Formula	Symmetry	Case	Theory	Remark	Electron affinity [eV]
BaSnPCl	-	sheet	DFT (PBE)	doubtful	3.67
GaSe	-	neutral Se vacancy in a sheet, 36-atom cell	revPBE+D3(BJ)	-	4.22
ordered In0.5Ga0.5Se	-	sheet	DFT (PBE)	doubtful	3.87
rock-salt MgS	Fm-3m	(001) surface, 7.8 Å film	r2SCAN meta-GGA	-	2.45
InGaP2	P3m1	(11-20) surface, 10.0 Å film	WC	-	3.93
BiPO4	Cmcm	(001) surface, 10.8 Å film	HSE06@PBE	-	2.91
CdPb3O4	#99	sheet, N = 2 layers	r²SCAN+rVV10	doubtful	2.43
BiSb3Te6	Cm	sheet, 2 layers	DFT-LDA	-	4.38